Calculated properties

We ran r²SCAN+rVV10 on an In atom (in C2H6In; bonded to 2 C, and to 2 O of the surface) of reacted InMe3 (split into C2H6In (on O) and CH3 (on Al)) on bare amorphous Al2O3 substrate (0.90 nm⁻² coverage) (remark: one small patch, and a learned potential made the glass; other products may be lower) and found that its bond length d(In-C) is 2.14 Å, its shortest In–O_surf bond distance is 2.22 Å, its distance from In to the farthest surface O atom bonded to it is 2.26 Å and its height above the topmost non-hydrogen atom of the adsorbate-free surface is 1.7 Å.